formula; symmetry; theory; result
Ce1 Ge1 Pt2 Si1; P4/nmm; r²SCAN; "nearest neighbours (Pt–Si) 2.39 Å; nearest neighbours (Pt–Ge) 2.53 Å; nearest neighbours (Ce–Ge) 3.25 Å"
Er1 Ga1 Pt1; Pnma; r²SCAN; "nearest neighbours (Pt–Ga) 2.58 Å; nearest neighbours (Er–Pt) 2.87 Å"
Cs2Ti2S9; R3; r2SCAN+rVV10; "nearest neighbours (S–S) 2.06 Å; nearest neighbours (Ti–S) 2.36 Å; nearest neighbours (Cs–S) 3.32 Å"
RbAg2VBr6; P1; r2SCAN+U+rVV10; "nearest neighbours (V–Br) 2.52 Å; nearest neighbours (Ag–Br) 2.78 Å; nearest neighbours (Rb–Br) 3.25 Å"
Fe3 Hf2 Mn1; R-3m; r²SCAN; "nearest neighbours (Fe–Fe) 2.48 Å; nearest neighbours (Mn–Fe) 2.51 Å; nearest neighbours (Hf–Mn) 2.91 Å"
(NH4)3Ta2(NH)3Cl7; Cmcm; r2SCAN+rVV10; "nearest neighbours (N–H) 1.02 Å; nearest neighbours (Ta–N) 1.93 Å; nearest neighbours (H–Cl) 1.94 Å; nearest neighbours (Ta–Cl) 2.42 Å"
F4 Mg1 Na2; Pbam; r²SCAN; "nearest neighbours (Mg–F) 1.95 Å; nearest neighbours (Na–F) 2.27 Å"
Ac2 Fe1 Mg1 O6; C2/m; r2SCAN+U; "nearest neighbours (Fe–O) 1.87 Å; nearest neighbours (Mg–O) 2.02 Å; nearest neighbours (Ac–O) 2.54 Å"
As2 Pd1 Y1; I4/mmm; r²SCAN; "nearest neighbours (Pd–As) 2.55 Å; nearest neighbours (As–As) 2.87 Å; nearest neighbours (Y–As) 2.99 Å"
Ag1 Cl4 Cs1 K2; Cmcm; r2SCAN+rVV10; "nearest neighbours (Ag–Cl) 2.56 Å; nearest neighbours (K–Cl) 3.04 Å; nearest neighbours (Cs–Cl) 3.47 Å"
Sc2Zr4In3; C2/m; r²SCAN; "nearest neighbours (In–In) 2.95 Å; nearest neighbours (Sc–In) 2.99 Å; nearest neighbours (Zr–In) 3.03 Å; nearest neighbours (Zr–Zr) 3.05 Å"
MgNiRh4Al2; P4/mmm; r²SCAN; "nearest neighbours (Ni–Rh) 2.56 Å; nearest neighbours (Rh–Al) 2.56 Å; nearest neighbours (Mg–Rh) 2.62 Å"
C30H38N6O4; P-1; r2SCAN+rVV10; "nearest neighbours (H–O) 1.03 Å; nearest neighbours (C–H) 1.08 Å; nearest neighbours (C–O) 1.22 Å; nearest neighbours (C–N) 1.33 Å"
C16H13NO5; P-1; r2SCAN+rVV10; "nearest neighbours (C–H) 1.08 Å; nearest neighbours (C–O) 1.22 Å; nearest neighbours (O–N) 1.23 Å; nearest neighbours (C–C) 1.36 Å"
Fe6 La12 Sb1; Im-3; r²SCAN; "nearest neighbours (Fe–Fe) 2.20 Å; nearest neighbours (La–Fe) 2.89 Å; nearest neighbours (La–Sb) 3.71 Å"
Ba7 Ge6; Pnma; r²SCAN; "nearest neighbours (Ge–Ge) 2.51 Å; nearest neighbours (Ba–Ge) 3.28 Å"